Simulation summary

Within r²SCAN, interstitial copper at the 30° Shockley partial with an antimony core in GaSb (F-43m) (Burgers vector 1/6⟨112⟩, line along ⟨110⟩, glide plane (111), core structure: glide set, with its core atoms paired along the line, one defect per 17.3 Å of line) is found to have a dNN(Cu) at the dislocation core, q = -1 of 2.48 angstrom, a net atomic charge of Cu at the dislocation core from Löwdin population analysis, charge state -1 of 0.64 e, a distance of the lowest-energy site from the dislocation core centre, charge state -1 of 1.5 angstrom and an excess Voronoi cell volume in the defect-free core at its preferred segregation site (charge state -1) of 3.4 %.
Ruᵢ in 4H-SiC (net spin 0 μB at charge 0 and 1 μB at charge -1) was studied in DD-r2SCAN (remark: one charge is never the lowest (negative U); such values missed their lab check), where its Eem for electron capture at q = 0 (vertical, if radiative) equals 0.43 eV, its vertical photoionisation energy for electron release from charge state -1 equals 1.78 eV, its Eem for hole capture at q = -1 (vertical, if radiative) equals 1.72 eV and its E_opt (vertical), hole photoionization to the valence band from charge 0 equals 3.07 eV.